First-principles data

Q: What does r2SCAN+rVV10 give for rutile-structured TiO$_{2}$ with 2 aluminum substituted for titanium and 1 missing oxygen atom per 8 formula units ((110) film, biaxial strain ε = +2%, minimum-energy configuration among those sampled, Cm space group, ideal rutile coordinates with a ≤ b) (remark: not checked against measurements; undoped rutile TiO2 comes out much too soft; includes local shifts around the defects)?
A: The avg. Ti polar shift ∥ a is 0.022 angstrom, the average polar shift of Ti in the b direction is 0.022 angstrom and the average c-axis polar displacement of titanium atoms is 0.096 angstrom.

Q: What does ωB97M-V/SMD//B3LYP-D4 with no outer waters give for aqueous [TiO(C3H4O4)(H2O)4]²⁺ (distorted octahedral, singlet, ligand bound by 1 carboxyl O, protonated at carboxyl O ×2; ligand, in any protonation state: malonate)?
A: The Wiberg bond order between titanium and the coordinated carboxyl oxygen is 0.16, the Wiberg bond index between titanium and the oxo oxygen is 2.13, the lowest Wiberg index between titanium and an aqua ligand is 0.38 and the Ti–H₂O Wiberg bond order (highest value) is 0.42.

Task: estimate the DFT-LDA result for wurtzite GaN with Ca on 8.33% of the cation sites and Ge on 8.33% of the cation sites (stress-free, one quasi-random Ga40Ca4Ge4N48 cell, uniform polarization reversal through the layered hexagonal structure) (remark: the same calculation in r2SCAN+rVV10 missed its lab check; real films switch at far lower fields).
Answer: forward intrinsic coercive field (maximum-slope estimate from the switching path) 40.2 MV/cm and intrinsic switching field from the maximum slope of the energy path, backward 39.8 MV/cm

Task: estimate the transition-state theory on rev-vdW-DF2//r2SCAN+rVV10 result for the reaction Mo(CO)6 → Mo(CO)5* + CO at a full inhibitor layer of butylphosphonic acid (bound by BuPO3H2 + OH* → PC4H10O3* + H2O; 5.4 per nm²), less one molecule per cell, on non-crystalline Al$_{2}$O$_{3}$ with 7.2 surface OH groups per square nanometer (1.11 nm² surface unit cell, gas-phase pressure of 10 Pa) (remark: not checked against measurements; from a constrained structure, not a true saddle; one patch of a glass that a learned potential made; the final products' energy is unknown; the reference layer relaxed to a lower form; the slab has a lower form; with estimated vibrations).
Answer: lg(r$_{net}$ / s⁻¹) per site, competing pathways excluded, T = 150 °C -57.6, lg(r$_{net}$ / s⁻¹) per site, competing pathways excluded, T = 250 °C -46.7 and lg(r$_{net}$ / s⁻¹) per site, competing pathways excluded, T = 350 °C -39.2

Task: estimate the r²SCAN result for an In atom (bonded to 6 O; 2.58 Å from the defect) at interstitial H (charge +1; as a hydroxyl; nearest metals Zn at 2.4 Å, In at 2.6 Å, Ga at 2.7 Å, In at 3.1 Å and In at 3.1 Å) in amorphous indium gallium zinc oxide with an atomic ratio of In:Ga:Zn = 3:1:1 (remark: such values missed their lab check, which had only other elements; a learned potential made the glass).
Answer: quadrupole coupling constant C_Q of ¹¹⁵In 132 MHz and η$_{Q}$ 0.78

Q: What does HSE06 on r2SCAN geometries give for an In atom (bonded to 6 O; to 5 O without the defect; 3.72 Å from the defect) at an O vacancy holding one H (charge +1; as H on metal; the missing O was bonded to 1 In and 2 Ga; nearest metals Ga at 2.1 Å, Ga at 2.5 Å, In at 3.1 Å, Ga at 3.2 Å and Ga at 3.6 Å) in In-Ga-O in the amorphous phase (In:Ga at. ratio 2:1) (remark: such values missed their lab check, which had only other elements; a learned potential made the glass)?
A: The quadrupole coupling constant C_Q of ¹¹⁵In is -201 MHz.

Q: What does rev-vdW-DF2 give for the reaction CH3C(CH3)CHC(CH3)CH3* → Hdmpd* + H* on Ru(0001) (Hdmpd: 2,4-dimethyl-1,3-pentadiene) (remark: this method missed its lab check)?
A: The barrier height from the adsorbed reactant to the transition state is 0.40 eV.

Task: estimate the ωB97X-D3(BJ) result for gaseous Rh(allyl)(CO) (name: (allyl)(carbonyl)rhodium).
Answer: charge on the Rh atom from Hirshfeld population analysis (HPA) 0.23 e, total Hirshfeld charge of the allyl fragment -0.11 e and Hirshfeld charge of the carbonyl ligand -0.12 e

Q: What does r2SCAN molecular dynamics give for one impact of a neutral 15 eV He atom on W(100) without adsorbates (incidence ⊥ surface, two top-layer W atoms 1.86 and 1.99 Å off the incident axis, slab T = 0 K, depth from the top host atom (+ below, − above)) (remark: one trajectory, not a mean)?
A: The projectile depth at 17.4 fs is 0.90 angstrom, the projectile depth at 20.8 fs is 1.14 angstrom, the projectile depth at 22.8 fs is 1.22 angstrom, the projectile depth at 30.5 fs is 0.98 angstrom, the projectile depth at 41.7 fs is -0.49 angstrom and the projectile depth at 50.5 fs is -1.98 angstrom.

Q: What does RPBE-D3//r2SCAN+rVV10 give for ZnEt2 adsorbed on amorphous HfO2 with 6.7 F per nm² (molecular adsorption, coverage 0.84 nm⁻²) (remark: not checked against measurements; one small patch, and a learned potential made the glass; the surface is metastable, as it has a lower form; a bond of the surface opens)?
A: The energy of adsorption, negative when adsorption is favorable is -0.74 eV.

Task: estimate the rev-vdW-DF2 result for the transition state of fluorine in-diffusion at the (111) surface of rhodium (1.8 F atoms/nm², between its most stable site on the surface and that 2.15 to 4.3 Å deep) (remark: the saddle leads to a state with a displaced host atom).
Answer: lower transverse-mode frequency of fluorine in the rigid-lattice approximation 366 cm^-1 and frozen-host vibration frequency of the fluorine atom for the harder of its two modes transverse to the path 532 cm^-1

Task: estimate the HSE result for an N dangling bond (backed by two Si) with added H near the interface of nitrided SiO2 on Si(110) (in the silicon, 0.2 Å away from interface 2) (remark: one site in one model; the defect moves or rebonds away from this site; a lower structure may be missing; this method missed its lab check).
Answer: binding energy of H relative to a free H atom (positive if bound), charge state 0 before and after binding 3.41 eV, hydrogen binding energy referenced to the free atom for a Fermi level at the silicon valence band edge (positive when bound) 2.82 eV, binding energy referenced to a single H atom in vacuum (Fermi level midway between the Si VBM and CBM, positive for exothermic binding) 3.39 eV and H detachment energy to a free atom (electron chemical potential at the Si conduction band bottom, positive if bound) 3.41 eV

Q: What does ωB97X-D3(BJ) give for the gas-phase reaction between TiBr$_{4}$ and SiF$_{2}$ yielding the insertion product Ti(SiBrF$_{2}$)Br$_{3}$?
A: The first reactant's reacting Ti–Br bond length is 2.30 angstrom, the Mayer bond order of the reacting Ti-Br bond in the first reactant is 1.24 and the net charge on the Ti atom in reactant 1 by Hirshfeld partitioning is 0.30 e.

Task: estimate the r2SCAN-D4//ωB97X-D3(BJ) result for dissociative ionization of gaseous CaH by electron impact to form Ca⁺ + H + 2 e⁻ (remark: not checked against measurements).
Answer: thermodynamic threshold (T = 0 K) 7.88 eV

Q: What does harmonic transition-state theory on rev-vdW-DF2 give for the elementary step N$_{2}$H$_{4}$* → NH$_{2}$NH* + H* on NH-covered Mo(110) with 7.1 preadsorbed NH per nm² (supercell area of 1.12 nm²) (remark: this method missed its lab check on clean surfaces' barriers; the layer rearranges into a lower form than its reference; the layer has a lower arrangement that the search missed; the layer rearranges into a higher form than its reference, and a lower one may exist; the search may have missed a lower arrangement of the layer)?
A: The lg(k$_{rev}$/s⁻¹) at 300 °C, site-normalised, unit coverages is -1.9.

Q: What does r2SCAN+rVV10 give for single Li atom on suspended h-BN monolayer containing one Stone-Wales (5-7-7-5) defect (adsorption from the upper side, relaxed) (remark: the atom heals the defect)?
A: The QTAIM charge of Li is 0.18 e, the Hirshfeld atomic spin moment, Li is 0.75 μB, the net spin magnetization is 1 μB and the minimum Li–N separation is 2.43 angstrom.

Task: estimate the transition-state theory on r2SCAN+rVV10 result for Ru on Cu(111)-supported pseudomorphic bilayer Zn (one adatom) (remark: not checked against measurements; the adatom is metastable, as it's lower once it enters or rearranges the surface; functionals disagree on its spin; the added element's arrangement is assumed).
Answer: adatom hop rate per path along the easy diffusion direction at 25 °C 1400 s⁻¹, adatom hop rate per path along the easy diffusion direction at 100 °C 110000 s⁻¹, adatom hop rate per path along the easy diffusion direction at 250 °C 1.7e+07 s⁻¹ and adatom hop rate per path along the easy diffusion direction at 400 °C 2.7e+08 s⁻¹

Q: What does DD-PBE0 on HSE06 geometries give for Ge on N's site in wurtzite GaN [P63mc] (charge +1, spin 1, about C3v symmetry, nucleus: Ge with 4 Ga at 2.26 to 2.35 Å, part of the defect and with the most spin) (remark: the isotropic part lacks core polarization)?
A: The isotropic hyperfine coupling A$_{iso}$ of the ⁷³Ge nucleus is 15.6 MHz and the anisotropic ⁷³Ge hyperfine coupling constant b (A∥ = a + 2b) is 13.9 MHz.

Q: What does RPBE give for the Σ7 (21-30)[0001] symmetric tilt grain boundary in hcp Os (remark: not checked against measurements)?
A: The separation energy is 5.31 J m-2.

Task: estimate the DD-PBE0 result for a-In-Ga-Zn-O (In:Ga:Zn = 4:1:1) containing an H_i defect (independent structural model 1 with 174 atoms) (remark: a learned potential made the glass; the activation energy is too high, to judge by measurements).
Answer: macroscopic migration barrier, highest saddle on the easiest long-range path minus deepest-site energy, q = +1 1.69 eV

Task: estimate the LAK on r2SCAN geometries result for an O atom (bonded to 1 In and 2 Zn; to 1 In and 3 Zn without the defect; 3.35 Å from the defect) at an O vacancy (charge +2; the missing O was bonded to 1 Ga and 3 Zn; nearest metals Zn at 2.1 Å, Ga at 2.3 Å, Zn at 2.5 Å, Zn at 2.6 Å and Zn at 3.1 Å) in amorphous indium gallium zinc oxide with an atomic ratio of In:Ga:Zn = 1:3:6 (remark: such values missed their lab check; a learned potential made the glass; includes a lasting rearrangement of the glass).
Answer: NQCC C_Q for ¹⁷O 3.60 MHz

Q: What does r²SCAN give for a Ga atom (with a share of the trapped electrons; neighbours O at 1.90, 1.92 and 1.96 Å; nearest metal In at 2.70 Å; 2.69 Å from the defect) at interstitial H (charge -1; as a hydroxyl; nearest metals Zn at 2.4 Å, Zn at 2.4 Å, Ga at 2.7 Å, In at 3.0 Å and Zn at 3.4 Å) in amorphous InGaZnO4 of low density (5.24 g/cm³) (remark: not checked against measurements; a learned potential made the glass; metals trap two of the electrons, and in HSE06 such forms are almost never as stable as charge +1; includes a lasting rearrangement of the glass; without the cell's charged background, about 0.2 eV higher per unit of positive charge; with the core hole its sign may differ)?
A: The Ga 1s XPS binding energy shift (initial-state approximation) referenced to the mean of all Ga sites in the defect-free film is 0.10 eV and the initial-state Ga 1s core-level binding energy shift relative to the same atom in the defect-free structure is 0.24 eV.

Q: What does r²SCAN give for a suspended (10-10)-oriented film, 0.84 nm in thickness, of hexagonal molybdenum phosphide MoP [P-6m2, hexagonal] (6-atomic-layer slab, asymmetric termination, ordered N adsorption on the P-terminated top side at a coverage of 9.7 × 10¹⁴ atoms/cm²) (remark: the adsorbed layer is unstable against desorbing as molecules)?
A: The relaxed interlayer spacing d_1,2 (layers numbered from the top) is 1.013 angstrom, the relaxed interlayer spacing d_2,3 (layers numbered from the top) is 1.879 angstrom and the relaxed interlayer spacing d_3,4 (layers numbered from the top) is 0.979 angstrom.

Task: estimate the rev-vdW-DF2//r2SCAN+rVV10 result for the etch step (*O)2SiF2 + HF(g) + iPrOH(g) → (*O)SiF3 + *OH + CH3(CH(CH3)(OH))(g) (HF breaking the Si-O back bond, with iPrOH as the proton's relay; once the site has reacted with 1 HF) on noncrystalline SiO$_{2}$ surface with 4.1 OH per 100 Å² (fourfold-coordinated Si, initially 1.57/1.58 Å from its F neighbors and 1.60/1.61 Å from its O neighbors, 1.61 Å bond dissociates, 1.45 nm² simulation cell) (remark: r2SCAN+rVV10 missed its lab check on barriers; one patch of a glass that a learned potential made; one site of one small amorphous model; the surface is metastable, as it has a lower form).
Answer: ΔE‡ relative to the adsorbed reactants 0.49 eV, E$_{TS}$ (relative to separated reactants) -1.00 eV, activation energy of the reverse reaction starting from the adsorbed products 0.27 eV and effective barrier (largest energy rise from an earlier to a later state along the pathway, including desorption) 0.89 eV

Q: What does ωB97M-V/C-PCM//B3LYP-D4 give for the Si–O bond-breaking reaction of H$_{3}$PO$_{4}$ with the tin silicate cluster Si(OH)$_{3}$-OSn(OH)$_{3}$ in water (3 additional explicit water molecules, 1 M etchant, associative mechanism) (remark: this method missed its lab check; the change with temperature is unreliable; the metal has fewer neighbors than in many solids, so may react far more easily than its film; the metal may hold too few waters; forms with a further bridge, which can be much lower, were left out)?
A: The log10 k (Eyring, per bond, k in s⁻¹, 80 °C, 1 M etchant) is 5.1 and the log10 k (Eyring, per bond, k in s⁻¹, 160 °C, 1 M etchant) is 6.5.

Q: What does r²SCAN give for a P$_{O}$ center in β-Ga$_{2}$O$_{3}$ [C2/m, monoclinic] (P relaxed away from the threefold O site next to two tetrahedrally coordinated Ga atoms, charge state -1)?
A: The minimum principal value of the onsite force-constant tensor Φ$_{ii}$ of the phosphorus atom is 11.3 eV/Å², the middle eigenvalue of the on-site force-constant matrix of P is 20.9 eV/Å² and the on-site force constant of P along the stiffest direction is 27.6 eV/Å².

Task: estimate the DFT-LDA result for Pbcn-HfO$_{2}$ containing 6.25 at.% Nb (cation basis) and 3.12 at.% N (anion basis) (stress-free, Hf$_{30}$Nb$_{2}$O$_{62}$N$_{2}$ SQS supercell, one configuration) (remark: not checked against measurements).
Answer: energy relative to the polar o-phase (Pca2_1) 113.9 meV per formula unit

Task: estimate the DD-PBE0 on r2SCAN geometries result for an extra Fe atom in amorphous SiO2 (charge +1, Fermi level at mid-gap, mean over cells' lowest sites) (remark: not checked against measurements; a learned potential made the glass).
Answer: solution energy (atomic Fe reference) -1.60 eV

Q: What does HSE06 ΔSCF give for a Si atom (bonded to 1 H at 1.48 Å and 3 Si at 2.31 to 2.33 Å; bonded to the added H; 5.4 Å into the Si from the interface) at a Si vacancy with added 2 H (charge 0; 4.3 Å into the Si from the interface) in a stack of (001)Si/Si$_{3}$N$_{4}$ structure (remark: atoms' shifts narrowly missed their lab check; one small model of the interface; the frozen core made Si's shifts 12% too large in test molecules)?
A: The silicon 2p core-electron binding energy relative to its average inside the Si with the defect absent is -0.16 eV.

Task: estimate the scalar-relativistic r2SCAN result for a free pair of neutral gallium and bismuth atoms (energetically most favorable electronic state identified).
Answer: energy of the second-lowest electron configuration found relative to the lowest at r = 0.35 Å 0.24 eV, energy of the second-lowest electron configuration found relative to the lowest at r = 0.4 Å 0.80 eV, energy of the second-lowest electron configuration found relative to the lowest at r = 0.45 Å 0.87 eV, energy of the second-lowest electron configuration found relative to the lowest at r = 0.5 Å 0.19 eV, energy of the second-lowest electron configuration found relative to the lowest at r = 0.6 Å 0.03 eV and energy of the second-lowest electron configuration found relative to the lowest at r = 0.7 Å 0.72 eV

Q: What does HISS + transition-state theory with r2SCAN prefactors give for V_O in a-In-Ga-Zn-O (In:Ga:Zn = 1:1:2) (mean across sites) (remark: a learned potential made the glass; not checked against measurements)?
A: The log₁₀ Γ$_{v}$ (Γ$_{v}$ in s⁻¹), minimum-barrier vacancy hop, charge +2, T = 100 °C is 3.1, the log₁₀ Γ$_{v}$ (Γ$_{v}$ in s⁻¹), minimum-barrier vacancy hop, charge +2, T = 250 °C is 6.0 and the log₁₀ Γ$_{v}$ (Γ$_{v}$ in s⁻¹), minimum-barrier vacancy hop, charge +2, T = 400 °C is 7.6.

Task: estimate the r²SCAN result for the polar Pca2₁ phase of Hf$_{0.5}$Zr$_{0.5}$O$_{2}$ with 6.25 cat.% Sc and compensating vacancies on 1.56% of O sites (one Hf$_{15}$Zr$_{15}$Sc$_{2}$O$_{63}$ quasi-random supercell as a single-domain (001) film, equibiaxial strain of 0%, Voigt axes set with 1 on the long axis and 3 on the polarization vector counted from the fluorite structure) (remark: not checked against measurements).
Answer: elastic tensor component C$_{11}$ 360 GPa, elastic tensor component C$_{22}$ 392 GPa, elastic tensor component C$_{33}$ 393 GPa, elastic tensor component C$_{23}$ 129 GPa, elastic tensor component C$_{13}$ 108 GPa and elastic tensor component C$_{12}$ 140 GPa